r2SCAN meta-GGA gives Li2TiN2 (P-3m1) (+1.2% uniaxial strain along [1-100]) a lowest Γ-point phonon frequency excluding acoustic modes (imaginary reported as negative) of 72.03 1/cm, an average ε_∞ of 8.846 and a directionally averaged long-wavelength refractive index of 2.974.

HISS gives TlScF6 (R-3) (at 10 GPa) a lowest Γ-point phonon frequency excluding acoustic modes (imaginary reported as negative) of 60.43 1/cm.